Computed values

Compound; Symmetry; System; Functional; Remark; Result
NiSi2; #225; randomly distributed substitutional F on Si sites, 4% of Si sites, equivalent to 2.9 per 100 total lattice sites; GGA-PBEsol; "many defects may have changed form on relaxing; not fully relaxed"; "typical nearest-neighbour F–F separation 2.95 angstrom; typical distance d(F–Ni) to the closest Ni atom 2.09 angstrom; typical distance d(F–Si) to the closest Si atom 1.73 angstrom; typical nearest-neighbour Ni–Ni separation 3.72 angstrom; typical distance d(Ni–Si) to the closest Si atom 2.30 angstrom; typical nearest-neighbour Si–Si separation 2.64 angstrom"
CuAl; #12; randomly distributed substitutional F on Cu sites, 12% of Cu sites, equivalent to 6.0 per 100 total lattice sites; GGA-PBEsol; many defects may have changed form on relaxing; "typical nearest-neighbour F–F separation 3.51 angstrom; typical distance d(F–Cu) to the closest Cu atom 2.91 angstrom; typical distance d(F–Al) to the closest Al atom 1.84 angstrom; typical nearest-neighbour Cu–Cu separation 2.53 angstrom; typical distance d(Cu–Al) to the closest Al atom 2.46 angstrom; typical nearest-neighbour Al–Al separation 2.80 angstrom"